First-principles data

Compound, Symmetry, Functional, Result
BaAu₂GeS₄, I222, r2SCAN+rVV10 shifted to the HSE06 gap, refractive index at 589 nm for light polarized along a 2.79; n_b(589 nm) 2.75; refractive index n_c at 589 nm 2.64
C₁₅H₁₂N₂O₂, P2₁, r2SCAN+rVV10, average QTAIM atomic volume of C 9.9 Å3; average QTAIM atomic volume of H 6.4 Å3; average QTAIM atomic volume of O 16.0 Å3; average QTAIM atomic volume of N 12.7 Å3
Sr₂Au₄ZnAl₃, P4̄m2, r2SCAN meta-GGA, strontium electric field gradient (V_zz) 1.38 ×10²¹ V/m²; electric field gradient asymmetry η at the strontium nucleus 0.87; Sr quadrupolar coupling magnitude 10.2 MHz; maximum strontium nuclear quadrupole resonance (NQR) frequency 1.59 MHz; zinc electric field gradient (V_zz) 3.85 ×10²¹ V/m²; electric field gradient asymmetry η at the zinc nucleus 0.00
Cu₂P₃O₉, Cmcm, r2SCAN meta-GGA, d ln μ/d ln V of the magnetic moment μ 0.11; bulk modulus of elasticity 38.7 GPa